PBEsol+D3(BJ)+U predicts that As substituting for Se in Zn3S2Se (P3m1) (1 in 4) (remark: doubtful: the moment doesn't fit the electron count, so bands are partly filled on this k-mesh) has a net spin moment of the cell of 0.554 μB and a largest spin moment on one atom of 0.143 μB.
HSE06 predicts that monoclinic Ni4Au2Sn7 (100) (C2/m) (13.2 Å thick layer) (remark: doubtful: it includes the strain energy of another functional's geometry) has a surface energy of 0.87 J/m2.
PBEsol predicts that a neutral vacant Pt site (Va_{Pt}) (next to 6 Al, 2 Mo, 2 Nb and 2 Pt) in orthorhombic NbMoPt2Al4 (Pmm2) (32-atom cell, chemical potentials of the pure elements) has a defect formation energy of 1.73 eV.
AM05 predicts that a neutral vacant Mg site (Va_{Mg}) in cubic Mg2Pt6B (Fm-3m) (36-atom host supercell) has a density of states within about 0.4 eV of the Fermi level of 0.576 states/eV per atom.
r2SCAN predicts that cubic ScPdAuZn (110) (F-43m) (11.3 Å thick layer) has a surface energy of 1.23 J/m2.
OFR2 predicts that Cl replacing C (Cl_{C}) in α-ditantalum carbide (P-3m1) (doped with 16.7% chlorine) has a density of states within about 0.4 eV of the Fermi level of 0.403 states/eV per atom.
BEEF-vdW predicts that As replacing Te (As_{Te}) (next to 3 Ti) in trigonal TiPtTe4 (P-3m1) (1 in every 16 substituted) (remark: doubtful) has a density of states within about 0.4 eV of the Fermi level of 0.420 states/eV per atom.
PET-MAD-S 1.6 (machine-learned potential) gives orthorhombic Ba2MgS2Br2 (Fmmm) a volume of 29.4 Å³/atom.
HSEsol gives monoclinic Ba2SbSnP (010) (P21/m) (6.9 Å thick layer) an electron affinity of 2.49 eV.
LDA predicts that YScGa (P4/nmm) (remark: doubtful: it includes the strain energy of another functional's geometry) has an energy of formation of -0.45 eV/atom.
r2SCAN gives monoclinic Sc5CO5 (C2/m) a density of states within about 0.4 eV of the Fermi level of 0.183 states/eV per atom.
HSE06 gives neutral antisite Sb on the As sublattice (Sb_{As}) (site 1 of 2) in orthorhombic Ga7PAs2Sb4 (Imm2) (28-atom cell, chemical potentials of the pure elements) (remark: doubtful: it includes the strain energy of another functional's geometry) a defect formation energy of 0.44 eV.
N12-SX predicts that cubic Ba2OsH6 (111) (Fm-3m) (9.2 Å thick layer) has a calculated band gap of 1.87 eV.
PBEsol gives a neutral O self-interstitial (O_{i}) in hexagonal YAuO2 (P63/mmc) (32-atom cell, chemical potentials of the pure elements) a defect formation energy of -0.22 eV.
r2SCAN gives a neutral P self-interstitial (P_{i}) in triclinic La6AsP2Te3 (P-1) (36-atom cell, chemical potentials of the pure elements) a defect formation energy of 1.31 eV.
r2SCAN gives orthorhombic Rb2GeClBr3 (100) (Immm) (12.9 Å thick layer) an ionization energy of 4.85 eV.
r2SCAN predicts that β-uranium disilicide (11-20) (P6/mmm) (4.0 Å thick layer) has a calculated band gap of 0.00 eV.
v2-sregTM gives a neutral vacant Ir site (Va_{Ir}) in tetragonal CaFeIrP2 (I-4m2) (25-atom host supercell) a density of states within about 0.4 eV of the Fermi level of 0.465 states/eV per atom.
TASK gives a neutral Al-on-Mg antisite in MgAl2Se4 (P-42m) (28-atom cell) (remark: doubtful: the moment doesn't fit the electron count, so bands are partly filled on this k-mesh) a net spin moment of the cell of 0.704 μB and a largest spin moment on one atom of 0.029 μB.
PBEsol gives orthorhombic CsO4I (001) (7.2 Å thick layer) a surface energy of 0.09 J/m2.
r2SCAN+rVV10 predicts that orthorhombic Zr2Co2Al (010) (Immm) (10.4 Å thick layer) has a surface energy of 2.43 J/m2.
PBEsol predicts that monoclinic CdBiS2Cl (010) (C2/m) (7.9 Å thick layer) has an ionization energy of 6.16 eV.
r2SCAN+D3(BJ) gives cubic Sc6In2O (111) (Fm-3m) (20.5 Å thick layer) a calculated band gap of 0.00 eV.
r2SCAN gives hexagonal iron tetraboride (10-10) (P63/mmc) (4.9 Å thick layer) a surface energy of 1.88 J/m2.